Computed values

YScO3 (space group Imma), Ba substituting for Y, 12.5% Ba
functional: DFT-PBEsol
remark: doubtful: the moment doesn't fit the electron count, so bands are partly filled on this k-mesh
total spin magnetic moment of the cell: 0.779 μ_B
maximum atom-resolved spin moment: 0.285 μ_B

ordered In₀.₂₅Al₀.₇₅P (space group Pc), neutral P vacancy (V_P) (site 3 of 4), supercell size: 32 atoms
functional: DFT-PBEsol
remark: doubtful: the moment doesn't fit the electron count, so bands are partly filled on this k-mesh
total spin magnetic moment of the cell: 0.549 μ_B
maximum atom-resolved spin moment: 0.051 μ_B

ferroelectric orthorhombic zirconium(IV) oxide, Sb on the Zr site (Sb_Zr), 1 of 16 replaced
functional: TASK
total spin magnetic moment of the cell: 0.995 μ_B
maximum atom-resolved spin moment: 0.327 μ_B

CuInSiO₄ (space group Imma), Bi on the Si site (Bi_Si), 1 of 6 replaced
functional: DFT-PBEsol
total spin magnetic moment of the cell: 1 μ_B
maximum atom-resolved spin moment: 0.346 μ_B